Calculated properties

Crystal	Space group	Functional	Result
WMo2O6	P-31m	r²SCAN+U	density 7.72 g/cm³; energy above competing phases 16 meV/atom
RuCa2C6	R-3m	HSE06 hybrid DFT	volume 16.2 Å³/atom